## cubic N2O4 in Im-3
r²SCAN+rVV10 results
lattice energy: 54.7 kJ/mol
lattice energy without the dispersion term: 27.4 kJ/mol